Ba6Ni5O15 (barium nickel oxide) [R32], (11-20) face, terminated by 2 Ba, with BaO2 beneath and, on the other side, terminated by 3 Ba, with 3 O beneath / r2SCAN+U / mean surface energy γ 0.81 J/m^2 / filled surface-state position with respect to the VB maximum 0.46 eV / azimuthally averaged mean surface stress (tensile > 0) 1.7 N/m
orpiment (As2S3), phosphorus on the sulfur site (PS), crystallographic site 4e at (0.17, 0.1, 0.15), synthesis conditions most favoring the defect / r2SCAN+rVV10 with HSE06 band edges / defect formation energy of the +1 charge state for EF at the valence band edge 1.29 eV / defect formation energy of the 0 charge state for EF at the valence band edge 1.80 eV / defect formation energy of the -1 charge state for EF at the valence band edge 3.05 eV